Computed values

formula, symmetry, case, method, remark, result
m-HfO2, -, "C_O-Lu_Hf, lowest formation energy configuration for each q", DD-r²SCAN, the supercell may bias an open shell's anisotropy; not checked against measurements, lowest principal value of the force dipole tensor at defect charge q = 0 (positive when it dilates the crystal) 4.4 eV; middle principal value of the elastic dipole tensor P_ij at q = 0 (positive = expands the crystal) 10.8 eV; largest eigenvalue of the defect force-dipole tensor at charge 0 (positive when the defect expands the lattice) 18.3 eV
alpha-Al2O3, R-3c, "interstitial Fe, in its lowest form at each charge", HSE06 hybrid DFT, the supercell may bias an open shell's anisotropy; not checked against measurements, "lowest eigenvalue of the elastic dipole tensor in charge state +1, with the Fermi level at the VBM (positive for lattice expansion) 13.4 eV; elastic dipole P_mid (intermediate eigenvalue, positive for outward expansion of the crystal), charge +1, E_F = VBM 13.4 eV; largest principal value of the elastic dipole tensor in charge state +1 with the Fermi level at the VBM (positive for lattice expansion) 28.3 eV"
wurtzite GaN, -, "Cd_Ga-Ga_i, lowest formation energy configuration for each q", DD-r²SCAN, not checked against measurements, lowest principal value of the force dipole tensor at defect charge q = 0 (positive when it dilates the crystal) 22.2 eV; middle principal value of the elastic dipole tensor P_ij at q = 0 (positive = expands the crystal) 27.9 eV; largest eigenvalue of the defect force-dipole tensor at charge 0 (positive when the defect expands the lattice) 48.3 eV
rhombohedral perovskite AlLaO3, -, "point defect Mn_Al, lowest formation energy configuration for each q", r2SCAN meta-GGA, "rough, as the host's stress is far from linear; the supercell may bias an open shell's anisotropy; not checked against measurements", "lowest eigenvalue of the elastic dipole tensor in charge state -1, with the Fermi level at the VBM (positive for lattice expansion) 14.7 eV; elastic dipole P_mid (intermediate eigenvalue, positive for outward expansion of the crystal), charge -1, E_F = VBM 17.0 eV; largest principal value of the elastic dipole tensor in charge state -1 with the Fermi level at the VBM (positive for lattice expansion) 17.0 eV"
wurtzite AlN, P63mc, "Hf on Al's site next to Li on Al's site, in its lowest form at each charge", HSE06 hybrid DFT, not checked against measurements, lowest principal value of the force dipole tensor at defect charge q = 0 (positive when it dilates the crystal) 7.1 eV; middle principal value of the elastic dipole tensor P_ij at q = 0 (positive = expands the crystal) 17.0 eV; largest eigenvalue of the defect force-dipole tensor at charge 0 (positive when the defect expands the lattice) 18.7 eV
ordered Hf0.5Zr0.5O2, "Pc, #7", "N_O-N_O, chemically ordered alloy, most stable configuration at every charge state", HSE06 hybrid DFT, the supercell may bias an open shell's anisotropy; not checked against measurements, "lowest eigenvalue of the elastic dipole tensor in charge state +3, with the Fermi level at the VBM (positive for lattice expansion) 10.9 eV; elastic dipole P_mid (intermediate eigenvalue, positive for outward expansion of the crystal), charge +3, E_F = VBM 14.5 eV; largest principal value of the elastic dipole tensor in charge state +3 with the Fermi level at the VBM (positive for lattice expansion) 24.1 eV"
low quartz (SiO2), -, "Sn_Si-Li_i, lowest formation energy configuration for each q", HSE06 hybrid DFT, the supercell may bias an open shell's anisotropy; not checked against measurements, lowest principal value of the force dipole tensor at defect charge q = 0 (positive when it dilates the crystal) 3.0 eV; middle principal value of the elastic dipole tensor P_ij at q = 0 (positive = expands the crystal) 6.3 eV; largest eigenvalue of the defect force-dipole tensor at charge 0 (positive when the defect expands the lattice) 11.9 eV
4H-SiC, -, "Al_Si-V_C, lowest formation energy configuration for each q", DD-r²SCAN, not checked against measurements, lowest principal value of the force dipole tensor at defect charge q = 0 (positive when it dilates the crystal) -3.4 eV; middle principal value of the elastic dipole tensor P_ij at q = 0 (positive = expands the crystal) -1.4 eV; largest eigenvalue of the defect force-dipole tensor at charge 0 (positive when the defect expands the lattice) 11.7 eV
zinc-blende GaAs, F-43m, "Ga on As's site next to interstitial Li, in its lowest form at each charge", HSE06 hybrid DFT, -, lowest principal value of the force dipole tensor at defect charge q = 0 (positive when it dilates the crystal) 1.3 eV; middle principal value of the elastic dipole tensor P_ij at q = 0 (positive = expands the crystal) 6.5 eV; largest eigenvalue of the defect force-dipole tensor at charge 0 (positive when the defect expands the lattice) 8.0 eV
bixbyite Sc2O3, -, "point defect Pd_i, in the energetically most favorable arrangement on its migration route", HSE06 hybrid DFT, a rival form or path lies close; not checked against measurements, lowest principal value of the force dipole tensor at defect charge q = 0 (positive when it dilates the crystal) 6.8 eV; middle principal value of the elastic dipole tensor P_ij at q = 0 (positive = expands the crystal) 21.5 eV; largest eigenvalue of the defect force-dipole tensor at charge 0 (positive when the defect expands the lattice) 21.5 eV
zinc-blende InP, "F-43m, #216", "Cd_In-V_P, lowest formation energy configuration for each q", DD-r²SCAN, -, lowest principal value of the force dipole tensor at defect charge q = 0 (positive when it dilates the crystal) -9.4 eV; middle principal value of the elastic dipole tensor P_ij at q = 0 (positive = expands the crystal) -3.1 eV; largest eigenvalue of the defect force-dipole tensor at charge 0 (positive when the defect expands the lattice) -2.0 eV
cubic GaP, -, "Sn_Ga-V_Ga, in the energetically most favorable arrangement on its migration route", HSE06 hybrid DFT, a rival form or path lies close; not checked against measurements, "lowest eigenvalue of the elastic dipole tensor in charge state -2, with the Fermi level at the VBM (positive for lattice expansion) -3.2 eV; elastic dipole P_mid (intermediate eigenvalue, positive for outward expansion of the crystal), charge -2, E_F = VBM -2.3 eV; largest principal value of the elastic dipole tensor in charge state -2 with the Fermi level at the VBM (positive for lattice expansion) -1.8 eV"
beta-Ga2O3, C2/m, "Ca on Ga's site next to F on O's site, in its lowest form at each charge", r2SCAN meta-GGA, not checked against measurements, lowest principal value of the force dipole tensor at defect charge q = 0 (positive when it dilates the crystal) 12.0 eV; middle principal value of the elastic dipole tensor P_ij at q = 0 (positive = expands the crystal) 13.7 eV; largest eigenvalue of the defect force-dipole tensor at charge 0 (positive when the defect expands the lattice) 17.0 eV
diamond cubic Si, Fd-3m, "Bi on Si's site next to Se on Si's site, in its lowest form at each charge", r2SCAN meta-GGA, -, "lowest eigenvalue of the elastic dipole tensor in charge state +1, with the Fermi level at the VBM (positive for lattice expansion) 8.3 eV; elastic dipole P_mid (intermediate eigenvalue, positive for outward expansion of the crystal), charge +1, E_F = VBM 8.3 eV; largest principal value of the elastic dipole tensor in charge state +1 with the Fermi level at the VBM (positive for lattice expansion) 17.9 eV"
rutile GeO2, P42/mnm, "Sn on Ge's site next to a vacancy of Ge, in the lowest form on its migration path", r2SCAN meta-GGA, a rival form or path lies close; not checked against measurements, "lowest eigenvalue of the elastic dipole tensor in charge state -4, with the Fermi level at the VBM (positive for lattice expansion) 20.9 eV; elastic dipole P_mid (intermediate eigenvalue, positive for outward expansion of the crystal), charge -4, E_F = VBM 26.2 eV; largest principal value of the elastic dipole tensor in charge state -4 with the Fermi level at the VBM (positive for lattice expansion) 33.0 eV"